Computed values

Crystal	Symmetry	Method	Remark	Energy of mixing from Y2Si3N4O3 and Sc2Si3N4O3 in the P-421m structure [meV/atom]
YScSi₃N₄O₃	Cmm2, #35	MACE-MPA-0 (machine-learned potential)	doubtful: the cell and its end members may not have kept one structure	0.187
YSc₃Si₆N₈O₆	Cm, #8	MACE-MPA-0 (machine-learned potential)	doubtful: the cell and its end members may not have kept one structure	-4.956